Calculated properties

tetragonal erbium sulfide ErS2 (space group P4/nmm, No. 129) by r2SCAN meta-GGA => shear modulus μ 49.8 GPa, tensile modulus 128 GPa, Poisson's ratio (μ) 0.29, density 6.69 g/cc, bulk modulus 102 GPa, universal elastic anisotropy index 0.38
orthorhombic V-Zn compound V2Zn (space group Fmmm, No. 69) by r2SCAN meta-GGA => shear modulus μ 74.0 GPa, tensile modulus 193 GPa, Poisson's ratio (μ) 0.30, density 6.92 g/cc, bulk modulus 164 GPa, universal elastic anisotropy index 0.53
cubic V-Co-Al compound V6CoAl (space group Pm-3, No. 200) by r2SCAN meta-GGA => shear modulus μ 92.5 GPa, tensile modulus 240 GPa, Poisson's ratio (μ) 0.30, density 6.30 g/cc, bulk modulus 199 GPa, universal elastic anisotropy index 0.16
Ag2ZnF4 (space group Pbam) by r2SCAN meta-GGA => shear modulus μ 18.6 GPa, tensile modulus 51.2 GPa, Poisson's ratio (μ) 0.38, density 6.46 g/cc, bulk modulus 58.4 GPa, universal elastic anisotropy index 1.0
Co2SbAs (space group Pmmn) by r2SCAN meta-GGA => shear modulus μ 73.5 GPa, tensile modulus 185 GPa, Poisson's ratio (μ) 0.26, density 8.67 g/cc, bulk modulus 125 GPa, universal elastic anisotropy index 0.39
tetragonal U-Co-Al compound U2Co2Al (space group P4/mbm, No. 127) by r2SCAN meta-GGA => shear modulus μ 33.3 GPa, tensile modulus 90.6 GPa, Poisson's ratio (μ) 0.36, density 12 g/cc, bulk modulus 107 GPa, universal elastic anisotropy index 1.6; vs expt.: density = 11.85 g/cm³ (U3Si2 type, X-ray density)
orthorhombic MgTeO3 (magnesium tellurite) (space group Pnma, No. 62) by r2SCAN meta-GGA => shear modulus μ 63.4 GPa, tensile modulus 155 GPa, Poisson's ratio (μ) 0.22, density 5.47 g/cc, bulk modulus 93.6 GPa, universal elastic anisotropy index 0.27
rhombohedral titanium tin sulfide Ti4SnS8 (space group R-3m, No. 166) by r2SCAN meta-GGA => shear modulus μ 33.9 GPa, tensile modulus 80.0 GPa, Poisson's ratio (μ) 0.18, density 3.39 g/cc, bulk modulus 38.6 GPa, universal elastic anisotropy index 1.2
rhombohedral thallium europium sulfide TlEuS2 (space group R-3m, No. 166) by r2SCAN+rVV10 => shear modulus μ 22.8 GPa, tensile modulus 58.4 GPa, Poisson's ratio (μ) 0.28, density 6.58 g/cc, bulk modulus 44.6 GPa, universal elastic anisotropy index 0.80
Mn(OH)Cl (space group Pnma) by r2SCAN+U+rVV10 => shear modulus μ 16.3 GPa, tensile modulus 43.1 GPa, Poisson's ratio (μ) 0.32, density 3.17 g/cc, bulk modulus 37.8 GPa, universal elastic anisotropy index 1.3
tetragonal Ti-Co-Pd compound Ti8CoPd3 (space group P4/mmm, No. 123) by r2SCAN meta-GGA => shear modulus μ 65.4 GPa, tensile modulus 171 GPa, Poisson's ratio (μ) 0.31, density 6.77 g/cc, bulk modulus 149 GPa, universal elastic anisotropy index 0.87
rhombohedral MnFeTi(PO4)3 (space group R3c, No. 161) by r2SCAN+U => shear modulus μ 61.0 GPa, tensile modulus 160 GPa, Poisson's ratio (μ) 0.31, density 3.31 g/cc, bulk modulus 141 GPa, universal elastic anisotropy index 0.08
Ru2TaSi (space group I4/mmm) by r2SCAN meta-GGA => shear modulus μ 92.8 GPa, tensile modulus 250 GPa, Poisson's ratio (μ) 0.35, density 12 g/cc, bulk modulus 275 GPa, universal elastic anisotropy index 1.6
CoRu3 (space group P63/mmc) by r2SCAN meta-GGA => shear modulus μ 155 GPa, tensile modulus 395 GPa, Poisson's ratio (μ) 0.27, density 11.8 g/cc, bulk modulus 289 GPa, universal elastic anisotropy index 0.11
rhombohedral Ti4Fe8GeSi3 (space group R-3m, No. 166) by r2SCAN meta-GGA => shear modulus μ 165 GPa, tensile modulus 405 GPa, Poisson's ratio (μ) 0.23, density 7.25 g/cc, bulk modulus 246 GPa, universal elastic anisotropy index 0.00
monoclinic silver iron vanadium oxide Ag3FeV2O8 (space group C2/c, No. 15) by r2SCAN+U => shear modulus μ 21.9 GPa, tensile modulus 60.9 GPa, Poisson's ratio (μ) 0.39, density 5.63 g/cc, bulk modulus 84.2 GPa, universal elastic anisotropy index 1.8
monoclinic silver iridium telluride AgIrTe4 (space group P2/m, No. 10) by r2SCAN+rVV10 => shear modulus μ 29.7 GPa, tensile modulus 73.2 GPa, Poisson's ratio (μ) 0.23, density 8.49 g/cc, bulk modulus 42.3 GPa, universal elastic anisotropy index 0.78
tetragonal ytterbium aluminum chloride YbAl2Cl8 (space group I4_1/acd, No. 142) by r2SCAN+rVV10 => shear modulus μ 2.8 GPa, tensile modulus 7.9 GPa, Poisson's ratio (μ) 0.42, density 2.76 g/cc, bulk modulus 16.0 GPa, universal elastic anisotropy index 1.1
Y4RuIr2 (space group R-3m) by r2SCAN meta-GGA => shear modulus μ 39.2 GPa, tensile modulus 105 GPa, Poisson's ratio (μ) 0.33, density 8.95 g/cc, bulk modulus 105 GPa, universal elastic anisotropy index 1.2
rhombohedral yttrium magnesium titanium sulfide YMg2Ti3S8 (space group R-3m, No. 166) by r2SCAN meta-GGA => shear modulus μ 29.1 GPa, tensile modulus 77.2 GPa, Poisson's ratio (μ) 0.33, density 3.03 g/cc, bulk modulus 74.4 GPa, universal elastic anisotropy index 0.62
hexagonal FeB2 (iron diboride) (space group P6_3/mmc, No. 194) by r2SCAN meta-GGA => shear modulus μ 190 GPa, tensile modulus 460 GPa, Poisson's ratio (μ) 0.21, density 5.65 g/cc, bulk modulus 260 GPa, universal elastic anisotropy index 1.0
AlSe (space group P-6m2) by r2SCAN+rVV10 => shear modulus μ 18.5 GPa, tensile modulus 46.3 GPa, Poisson's ratio (μ) 0.25, density 3.52 g/cc, bulk modulus 25.5 GPa, universal elastic anisotropy index 3.5
tetragonal Y-Pd-Ag compound Y3Pd2Ag (space group P4/mmm, No. 123) by r2SCAN meta-GGA => shear modulus μ 31.5 GPa, tensile modulus 84.4 GPa, Poisson's ratio (μ) 0.34, density 7.32 g/cc, bulk modulus 87.1 GPa, universal elastic anisotropy index 0.02
MgHgTe2 (space group P-4m2) by r2SCAN+rVV10 => shear modulus μ 13.0 GPa, tensile modulus 35.2 GPa, Poisson's ratio (μ) 0.36, density 5.86 g/cc, bulk modulus 40.5 GPa, universal elastic anisotropy index 1.1
rhombohedral Mn3GeCl8 (space group R-3m, No. 166) by r2SCAN+U+rVV10 => shear modulus μ 12.1 GPa, tensile modulus 31.0 GPa, Poisson's ratio (μ) 0.28, density 3.06 g/cc, bulk modulus 20.4 GPa, universal elastic anisotropy index 2.2
triclinic indium chromium fluoride In2CrF5 (space group P-1, No. 2) by r2SCAN+U => shear modulus μ 8.5 GPa, tensile modulus 20.9 GPa, Poisson's ratio (μ) 0.23, density 4.73 g/cc, bulk modulus 4.2 GPa, universal elastic anisotropy index 16
tetragonal Ti-Rh-Ir compound Ti3Rh2Ir (space group P4/mmm, No. 123) by r2SCAN meta-GGA => shear modulus μ 71.5 GPa, tensile modulus 193 GPa, Poisson's ratio (μ) 0.35, density 10.1 g/cc, bulk modulus 208 GPa, universal elastic anisotropy index 0.25
monoclinic yttrium gallium germanide Y4Ga5Ge2 (space group P2/m, No. 10) by r2SCAN meta-GGA => shear modulus μ 41.7 GPa, tensile modulus 106 GPa, Poisson's ratio (μ) 0.27, density 5.97 g/cc, bulk modulus 77.3 GPa, universal elastic anisotropy index 1.1
rhombohedral strontium nickel chromium oxide SrNiCr2O8 (space group R-3, No. 148) by r2SCAN+U => shear modulus μ 36.3 GPa, tensile modulus 91.2 GPa, Poisson's ratio (μ) 0.26, density 4.26 g/cc, bulk modulus 61.1 GPa, universal elastic anisotropy index 0.63
monoclinic zirconium tantalum ruthenium silicide ZrTaRu2Si2 (space group Pm, No. 6) by r2SCAN meta-GGA => shear modulus μ 109 GPa, tensile modulus 282 GPa, Poisson's ratio (μ) 0.30, density 9.66 g/cc, bulk modulus 230 GPa, universal elastic anisotropy index 0.38
Sr2Pt3Sn (space group R-3m) by r2SCAN meta-GGA => shear modulus μ 39.9 GPa, tensile modulus 106 GPa, Poisson's ratio (μ) 0.33, density 11.4 g/cc, bulk modulus 105 GPa, universal elastic anisotropy index 0.54
Ca2Pt4Si3Sb (space group P-4m2) by r2SCAN meta-GGA => shear modulus μ 29.6 GPa, tensile modulus 82.4 GPa, Poisson's ratio (μ) 0.39, density 9.47 g/cc, bulk modulus 125 GPa, universal elastic anisotropy index 0.78